First-principles data

With PBEsol, we obtain for L12 FeNi3 (remark: doubtful: the cell and its end members may not have kept one structure) a ΔE_mix vs. Fm-3m Fe and Fm-3m Ni of -111.2 meV per atom.